First-principles data

According to r2SCAN, Hf3ZrTi4Ge4 (space group Amm2) has an average distance between Zr and its 5 nearest neighbours of 2.779 Å.

According to r2SCAN, C4Si2TaZr (space group P1) has an average distance between Zr and its 5 nearest neighbours of 2.268 Å.

According to r2SCAN, Hf3Zr3B3N2 (space group Cm) has an average distance between Zr and its 5 nearest neighbours of 2.361 Å and an average distance between Hf and its 5 nearest neighbours of 2.345 Å.